Simulation summary

Calculations on a defect pair of a carbon atom occupying an oxygen lattice site and a lutetium atom occupying a hafnium lattice site in baddeleyite-type hafnia (q = +2, S = 1/2, 3-fold coordinated O site with a mean Hf–O distance of 2.08 Å, approximate C1 symmetry) with r2SCAN on HSE06 geometries yield a spin population summed over all C atoms of 0.54 electrons, a spin population summed over all Hf atoms of 0.17 electrons, a spin population summed over all Lu atoms of 0.00 electrons and a spin population summed over all O atoms of 0.29 electrons.

With r2SCAN+rVV10, we obtain for a shorted MIM capacitor with a wurtzite Al0.67Sc0.33N(0001) dielectric and Ni(111) electrodes (MFM stack with abrupt interfaces, single-domain FE of 8 cation layers, lower-fraction cation in ordered zigzag chains, FCC nickel strained to the FE lattice) (remark: the same calculation in HSE06 missed its lab check) an EC − EF at the interface that the polarisation points away from of 1.58 eV, an electron SBH at the interface on the head side of the polarization vector of 1.64 eV, a Schottky barrier for holes ΦBp (P away from the contact) of 1.72 eV and a p-type Schottky barrier with polarisation pointing towards the interface of 1.65 eV.

With LAK on r2SCAN geometries, we obtain for a Ga atom (neighbours O at 1.83, 1.84 and 1.91 Å; H at 1.58 Å; nearest metal Ga at 3.04 Å; 1.58 Å from the defect) at an O vacancy with one H 3.4 Å away (charge 0; as H on metal; the missing O was bonded to 3 Ga; the metals nearest to the vacant site are Ga at 2.2 Å, Ga at 2.4 Å, Ga at 2.6 Å, Ga at 3.1 Å and Ga at 3.3 Å) in amorphous Ga2O3 (remark: not checked against measurements; a learned potential made the glass; the isotropic part lacks core polarization; this form is never the stable one in HSE06) a ⁶⁹Ga isotropic hyperfine coupling constant of 13.7 MHz, a ⁶⁹Ga hyperfine tensor eigenvalue closest to zero of 8.3 MHz, an intermediate-magnitude principal value of the ⁶⁹Ga hyperfine tensor of 8.4 MHz and a principal value of A(⁶⁹Ga) with the largest magnitude of 24.5 MHz.

Calculations on the reaction Ru(CH2CHCHCH2)(PhEt)* → Ru(PhEt)* + CH2CHCHCH2* on Ru(0001) precovered with 7.5 CO per nm² (1.59 nm² cell, PhEt: ethylbenzene) with optB88-vdW//rev-vdW-DF2 (remark: the same calculation in rev-vdW-DF2 missed its lab check on clean surfaces' barriers; an adsorbate's ring lies on the surface, and has nearly left its metal; an adsorbed state may be short-lived; a lower path may have been missed; only an estimate, as no saddle converged) yield an energy barrier for the surface reaction from the adsorbed initial state of 1.48 eV.

Calculations on the etch step (*Si)2SiF2 + Br2(g) → (*Si)SiBrF2 + *SiBr (Br2 breaking the Si-Si back bond; once the site has reacted with 1 F2) on (2×1)-reconstructed Si(100) surface with each dimer atom capped by a single F (periodic slab with a lateral area of 1.18 nm²) with rev-vdW-DF2//r2SCAN+rVV10 (remark: not checked against measurements) yield an E_ads = E(surface + reactant) − E(surface) − E(reactant) of -0.24 eV, a reaction energy from separated reactants to product of -1.27 eV and a ΔE_rxn (separated reactants → product, best site found) of -1.37 eV.

Calculations on the etch step (*O)2(*S)SiF + HF(g) + NH3(g) → (*O)(*S)SiF2 + *OH + NH3(g) (HF breaking the Si-O back bond, with NH3 as the proton's relay; S in place of one of the site's O neighbours) on hydroxylated α-cristobalite SiO2(101) with 4.9 single silanols per nm² (lateral cell area of 1.63 nm²) with r2SCAN+rVV10 (remark: not checked against measurements; a better way to the gas may need less; the product is barely a minimum) yield a product desorption energy of 0.56 eV.

With ωB97X-D3(BJ), we obtain for the gas-phase formation of Al(CH3S)(CH3)2 and CH4 from Al(CH3)3 and CH3SH by protonolysis a distance between the newly bonded Al and S atoms in the first product of 2.18 Å, a Mayer bond index for the Al-S bond formed in the first product of 1.20, a charge on Al in the first product from Hirshfeld population analysis of 0.52 e, a H-C bond length in the second product (bond formed by the reaction) of 1.10 Å and a BO_Mayer(H–C) of the new bond in product 2 of 1.00.

Calculations on a 6-atom Re cluster on bare GaN(10-10) (unreacted with the surface) with rev-vdW-DF2 (remark: the same calculation in r2SCAN+rVV10 missed its lab check; a larger cell may hold a lower, longer shape; rests on an intact structure that is metastable against reacting with the surface; the flat form isn't level) yield an E(heaped or upright) − E(flat-lying) of 0.37 eV.

With harmonic transition-state theory on r2SCAN+rVV10//rev-vdW-DF2, we obtain for the reaction Ir(CH2CHCH2)(CO)3* → Ir(CO)3* + CH2CHCH2* on Ir(211) precovered with 2.2 CH2CHCH2 per nm² (1.82 nm² cell) (remark: the same calculation in rev-vdW-DF2 missed its lab check on clean surfaces' barriers; only an estimate, as no saddle converged; may be too fast, as any rise to the separated fragments isn't counted) a common logarithm of the reaction probability per surface collision from the gas phase at 300 °C, layer blocking not included of 0.0.

Calculations on a defect pair of a boron atom occupying a silicon lattice site and a chlorine atom occupying a carbon lattice site in 4H-silicon carbide (4H polytype, charge +1, spin 1/2, on the hexagonal site of C and the quasi-cubic site of Si, about C1 symmetry, nucleus: Si with 3 C at 1.83 Å, 1 Cl at 2.48 Å and 3 Si at 2.64 Å, with the most spin) with PBEsol on HSE06 geometries (remark: the isotropic part lacks core polarization) yield an isotropic HFCC of ²⁹Si of -73.8 MHz and an anisotropic ²⁹Si hyperfine constant b (A∥ = a + 2b) of -38.6 MHz.

Calculations on the reaction Y* + CO(g) → Y(CO)* at a top Y atom (originally bonded to 3 O and 3 F) on fluorinated bixbyite Y2O3(111) with 3.1 F/nm² (lateral cell area of 1.94 nm²) with HSE06-D3(BJ)//r2SCAN+rVV10 (remark: not checked against measurements; a state may be metastable) yield a reaction energy ΔE for taking up the ligand of -0.21 eV.

With r2SCAN + harmonic transition-state theory, we obtain for F_i migration in cobalt disilicide (CoSi2) (Fm-3m, #225) (p(F2) = 1 bar, dilute-solution approximation, compound formation neglected) (remark: not checked against measurements; reaching this path from the most stable site may cost more; beyond the dilute limit, so only a formal value) a base-10 logarithm of the permeability in atoms per meter per second at 100 °C of 5.8, a base-10 logarithm of the permeability in atoms per meter per second at 400 °C of 11.5 and a base-10 logarithm of the permeability in atoms per meter per second at 800 °C of 14.2.

With RPBE ΔSCF on r2SCAN+rVV10 geometries, we obtain for an As atom (bonded to 3 N, and to Cu of the surface) of intact adsorbed As(NMe2)3 on bare Cu(111) (coverage 1.14 per nm²) (remark: not checked against measurements) a core-level As 3d5/2 binding-energy shift (relative to As bonded to 3 N in gaseous As(NMe2)3, after adding the adsorbate-free surface's work function) of -0.24 eV.

With r2SCAN meta-GGA, we obtain for a Ga atom (bonded to 4 O; 3.28 Å from the defect) at an O vacancy (charge +2; the missing O was bonded to 2 Ga and 1 Zn; nearest metals Zn at 2.4 Å, Ga at 2.5 Å, Ga at 2.8 Å, Ga at 2.9 Å and Zn at 3.3 Å) in amorphous Ga-Zn oxide (Ga:Zn = 2:1) (remark: not checked against measurements; a learned potential made the glass; without the cell's charged background, about 0.2 eV higher per unit of positive charge; with the core hole its sign may differ) a ΔEB(Ga 1s, initial state) with respect to the pristine-film Ga average of 0.03 eV and a defect-induced initial-state shift in the Ga 1s binding energy of the same atom of -0.12 eV.

With ωB97M-V/C-PCM//B3LYP-D4, we obtain for the reaction of SiH(SiH3)F-SiH3 (a silicon cluster model) with H3O⁺ in water that hydrolyzes the Si–Si bond (explicit solvation by 3 further H2O, 1 mol dm⁻³ etchant, by an associative mechanism) (remark: this method missed its lab check; no saddle was found, so a constrained structure stands in for it; probably too high, as the hydronium must stay beside the bond) a Gibbs free energy of the first transition state (Si-O bond formation) relative to the separated reactants at 25 °C of 87.8 kJ mol⁻¹.

With optB88-vdW//rev-vdW-DF2, we obtain for the reaction SiHF2* → SiF2* + H* on Pt(111) (remark: the same calculation in rev-vdW-DF2 missed its lab check; the saddle is mainly another motion than the bond's breaking) an energy barrier for the surface reaction from the adsorbed initial state of 0.08 eV.

With HSE06 hybrid DFT, we obtain for Mn on Al's site in α-Al2O3 (R-3c) (net spin 4 μB at charge 0 and 5 μB at charge -1) (remark: the carrier changes its orbital on the way; such barriers missed their lab check, and real ones can be far lower) a classical electron-capture energy barrier from the crossing of the configuration-coordinate curves, initial charge 0 of 0.98 eV, a Marcus barrier for conduction-band electron capture by the 0 charge state of 1.02 eV and a hole capture barrier from Marcus theory (initial charge state -1) of 0.74 eV.

Calculations on a C atom (bonded to 3 H and N; one of 3 alike) of intact adsorbed AlH3(NMe3) on adsorbate-free Mo (110) facet (at a coverage of 0.89/nm²) with r2SCAN on r2SCAN+rVV10 geometries (remark: at best metastable, as a reacted form is lower; the hole is probably overscreened in this small cell; a charge-transfer final state, so the main line may lie higher) yield a Bader charge of C with the core hole (hole charge included) of -0.84 e and a number of electrons gained by the adsorbate on core-hole formation from Bader analysis, which overestimates the charge transfer of 0.71.

Calculations on a C atom (in C10H24N3W; bonded to 3 H and C; one of 6 alike) of reacted W(NtBu)2(NMe2)2 (split into C10H24N3W (on Al and N) and C2H6N (on Al)) on clean AlN(10-10) (at a coverage of 0.59/nm²) with r2SCAN ΔSCF on r2SCAN+rVV10 geometries (remark: not checked against measurements; other products may be lower) yield a core-level C 1s binding-energy shift (relative to C bonded to 3 H and C in gaseous W(NtBu)2(NMe2)2) of 0.15 eV, an initial-state part of the C 1s shift (relative to C bonded to 3 H and C in gaseous W(NtBu)2(NMe2)2) of 1.02 eV and a final-state (screening) part of the C 1s shift (relative to C bonded to 3 H and C in gaseous W(NtBu)2(NMe2)2) of -0.87 eV.

Calculations on Rh_i migration in titanium (Ti) (P6_3/mmc, #194) with r2SCAN meta-GGA (remark: not checked against measurements; activation energies built on it missed their lab check) yield a barrier to long-range 3D migration of 0.35 eV.

With PBEsol on HSE06 geometries, we obtain for a defect pair of an indium atom occupying a tin lattice site and hydrogen in an interstitial position in rutile stannic oxide (charge +1, spin 1/2, about C1 symmetry, nucleus: Sn with 6 O at 2.00 to 2.17 Å, 2.17 Å from the atom with the most spin) a spin density integrated over the atom's Voronoi cell of -0.005 electrons.

Calculations on Mg-Si co-doped wurtzite Al0.75Sc0.25N with 8.33% Mg and 8.33% Si on the cation sites (0 GPa, one Al28Sc12Si4Mg4N48 quasirandom supercell, lowest of the unconstrained ferroelectric switching paths found, 48 formula units) with r2SCAN meta-GGA (remark: not checked against measurements) yield an energy barrier for polarization reversal of 67.6 meV per formula unit.

With G0W0@ωB97X-D3(BJ)//ωB97X-D3(BJ), we obtain for gaseous Mo(MeCp)(CO)(NO) (name: carbonyl(methylcyclopentadienyl)(nitrosyl)molybdenum) (remark: not checked against measurements) an ionisation energy of occupied level 13, counted from the highest, degenerate levels grouped of 15.8 eV, an ionisation energy of occupied level 14, counted from the highest, degenerate levels grouped of 17.2 eV, an ionisation energy of occupied level 15, counted from the highest, degenerate levels grouped of 17.9 eV, an ionisation energy of occupied level 16, counted from the highest, degenerate levels grouped of 18.1 eV, an ionisation energy of occupied level 17, counted from the highest, degenerate levels grouped of 18.5 eV and an ionisation energy of occupied level 18, counted from the highest, degenerate levels grouped of 20.6 eV.

Calculations on the reaction La-O + H2O → La-OH + H-O of one molecule with one La-O bond in amorphous La2O3 (at one 2.34 Å bond picked as typical, with the attacked La bonded to 7 O, and the leaving O to 4 La at angles of 96°, 102° and 102° to the bond) with r2SCAN+rVV10 (remark: barely checked against measurements; a learned potential made the glass; other bonds change too; probably about 0.2 eV too low, to judge by coupled cluster on molecules; the search is unsure in glasses with a metal; the attacked bond doesn't fully break) yield a transition state energy ETS (referenced to the free gas and pristine glass) of 0.20 eV.

With ωB97M-V/SMD//B3LYP-D4, we obtain for the aqueous cleavage of the Si-Br bond of Si(SiH3)3-Br (a cluster model of silicon after a halogen's etch) by HF2⁻ (no further explicit waters, etchant at 1 mol/L, associative path) (remark: this method missed its lab check; no saddle was found, so a constrained structure stands in for it; with so few waters the separated reactants lie too high, so the etchant seems too reactive) a Gibbs free energy of the first transition state (Si-F bond formation and H transfer) relative to the separated reactants at 25 °C of 20.9 kJ mol⁻¹ and a free energy of the second transition state (Si–Br bond breaking) relative to the isolated reactants at 25 °C of -32.6 kJ mol⁻¹.

With HISS, we obtain for a cobalt atom occupying a titanium lattice site in rutile (titania) (μ_tot(q = 0) = 1 μB, μ_tot(q = -1) = 2 μB, q = -1 in a metastable atomic configuration) (remark: the same atoms are lower as another defect; a lower electronic state was found; depends on the cell's size; such values missed their lab check) a spectral width of the emission at T = 0 K (e⁻ capture, initial q = 0) of 0.60 eV.

With harmonic transition-state theory on RPBE//rev-vdW-DF2, we obtain for the reaction Rh(EtCp)(cod)* + O* → Rh(cyclo[C(CHCH3)CHCHCHCH])(cod)* + OH* on Rh(211) (cod: 1,5-cyclooctadiene) (remark: an adsorbate's ring lies on the surface, and has nearly left its metal; the barrier may be far too high, as the path may not begin at the reactant's lowest pose) a log10(kf/s⁻¹) at 200 °C, per site at unit coverages of -5.0, a log10(kf/s⁻¹) at 300 °C, per site at unit coverages of -2.1 and a log10(kf/s⁻¹) at 400 °C, per site at unit coverages of 0.1.

With BEEF-vdW on rev-vdW-DF2 geometries, we obtain for an ordered monolayer of the thiol C18H38S (R-SH → RS* + H*, R = octadecyl, H* on a surface anion) on uncovered (10-10) surface of hexagonal wurtzite-type ZnO (remark: not checked against measurements; a small difference, which magnifies errors) an energy change per molecule added on taking the packing density from 3.98 to 4.47 per nm² (negative if energy is released) of -1.3 eV.

With DD-RSH-CAM, we obtain for N on S's site in Ge4Se3S (P-1) (an ordered alloy) (remark: may be too deep; a lower state may be missing; this method missed its lab check on levels) a spectral width of the emission at room temperature (e⁻ capture, initial q = 0) of 0.31 eV.

Calculations on SiH2I2* → SiH2I* + I* on the Ni-terminated (100) surface of δ-Ni2Si (b < a < c setting) with 2.9 CH2CHCH2/nm² preadsorbed (simulation cell of 1.05 nm² in the surface plane) with rev-vdW-DF2 (remark: this method missed its lab check on clean surfaces' barriers; the barrier may be too high, as the path starts above the reactants' lowest state; the saddle has no imaginary mode on a rigid slab; the layer rearranges into a higher form than its reference, and a lower one may exist; the barrier may be too low, as DFT didn't follow the whole path) yield an Ea,app (from the gas-phase reactant) of -0.52 eV and an ETS(covered) − ETS(clean), both relative to the gas phase of 1.82 eV.

With r2SCAN+rVV10, we obtain for one Kr atom in fluorosilicate glass (SiOF) with 7% F (modelled as Si36F8O68) (at one cell's bottleneck, in a ring of 10 Si and 10 O atoms, centred 1.65 Å from the nearest atom of the undisturbed glass, closest contact Kr to F 2.71 Å) (remark: not checked against measurements; the glass is a bond-switching model) an Ea for permeation (highest transition state on the easiest route through the glass vs. the free gas) of 1.34 eV, a bottleneck energy of the easiest diffusion path through the glass, relative to the most stable site of 1.62 eV and a ZPE correction to the activation energy of permeation of 0.02 eV.